DFT results

When the reaction Al* + 3 F* + 2 H2O(g) → AlF(OH)2(g) + 2 HF(g) at the added Al atom (originally bonded to 5 F) on α-AlF3(01-12) with an added AlF3 monomer (A = 1.92 nm² per surface cell) is calculated with ωB97M-V//r2SCAN+rVV10 (remark: r2SCAN+rVV10 missed its lab check on which materials etch), the overall reaction energy per removed atom is 4.22 eV.

When the reaction Ga* + 3 F* + 2 C2H6(g) → Ga vacancy + GaF(C2H5)2(g) + 2 HF(g) at a top Ga atom (originally bonded to 5 F) on amorphous GaF3 (1.39 nm² cell) is calculated with r2SCAN+rVV10 (remark: this method missed its lab check on which materials etch; one site of one small amorphous model), the overall reaction energy per removed atom is 4.86 eV.

We ran r2SCAN+rVV10 on the etch reaction SnF4(s) + 2 CH3COOH(g) → SnF2(CH3COO)2(g) + 2 HF(g) of SnF4 (bulk) [I4/mmm] and found that its overall reaction energy per removed atom is 1.37 eV.